Computed values

r2SCAN gives Ti2VGa (#216) a net moment of 0.47 μB/atom.
r2SCAN gives YZrNi2Si2 (#194) a shear modulus of 78 GPa and a Young's modulus of 195 GPa.
HSE06 predicts that Zn3Fe4S9 (#1) has a calculated least direct gap of 1.65 eV.
r²SCAN+U predicts that LiFe(SO4)F (P21/c) has an energy of formation of -1.98 eV/atom.
PBEsol gives the (201) face of MnFe2B (#62) a work function of 4.68 eV.
r2SCAN predicts that FePdGe2 (P21/m) has a density of 8.59 g/cm³, a cohesive energy of 4.30 eV/atom and a states at Fermi level of 0.30 per eV per atom.
r2SCAN gives AuRuO2 (#113) a net moment of 0.00 μB/atom.
r²SCAN+U gives the (11-20) face of MnTcO3 (#161) a surface energy of 1.56 J/m2.
HSE06 gives lithium scandate (#141) a calculated least direct gap of 5.79 eV.
r2SCAN predicts that Ti4CoIr (#125) has a volume of 15.8 Å³/atom.
r2SCAN predicts that CaZnOTe (#186) has an energy of formation of -1.78 eV/atom.
r2SCAN predicts that Cd3InCr8AsSe3S12 (Pm) has a volume of 20.2 Å³/atom.
r2SCAN gives Cd6BeCoCr16S32 (#156) a net moment of 0.80 μB/atom.
r2SCAN predicts that the (210) face of ScNiCuGa (#216) (no spin) has a work function of 4.10 eV.
r2SCAN predicts that Ba8Ta7O24 (#156) has a calculated band gap of 0.00 eV.
r²SCAN+U gives CoNbF6 (P-1) a volume of 13.8 Å³/atom.
r²SCAN+rVV10 predicts that Ge5Se4S (R-3m) has a volume of 21.4 Å³/atom.
r2SCAN predicts that cattierite (cobalt disulfide) has a largest atomic moment of 1.05 μB, a magnetisation of 0.28 T, a size of the spin polarisation at Fermi level of 100 % and a lead of parallel spins over the best other order of 68 meV per magnetic atom. In experiments on CoS2 (Pa-3), the ordered moment is 0.9 μB (pyrite type, for Co, neutron diffraction and NMR) and the saturation moment per atom is 0.27 μB (pyrite, given as unpaired electrons per Co, saturation magnetization).
r²SCAN+rVV10 predicts that CoMo6Te6 (#12) (remark: the magnetic order is undecided) has a largest atomic moment of 1.84 μB, a magnetisation of 0.07 T, a size of the spin polarisation at Fermi level of 8 % and a lead of parallel spins over the best other order of 2 meV per magnetic atom.
r²SCAN+rVV10 gives In4As2S3 (#9) a volume of 27.6 Å³/atom.
r²SCAN+rVV10 gives YAgTa2Te6 (#2) a density of 7.88 g/cm³, an energy above competing phases of 62 meV/atom, a cohesive energy of 4.55 eV/atom and a states at Fermi level of 0.31 per eV per atom.
r²SCAN+rVV10 predicts that AlTiS3 (#164) has an energy of formation of -1.37 eV/atom.
HSE06 fit to orders predicts that Fe2AlO4 (Imma) (transition: Néel) has a Curie-Weiss temperature by the fit to orders in HSE06 of 191 K.
HSE06+D3 predicts that Al2TiS4 (P-4m2) has a calculated least direct gap of 0.88 eV and a density of 3.10 g/cm³.